Computed values

Crystal  Symmetry  Method  Result
SnZrF6  Cmme, #67  r²SCAN+rVV10 shifted to the HSE06 gap  RI (long-wavelength limit) 1.73; ε_inf 3.01; refractive index at 589 nm 1.76; long-wavelength Δn 0.043; Δn at 589 nm 0.049; Abbe's number 35
YbI3O9  P21/c, #14  HSE  calculated Eg^dir 4.37 eV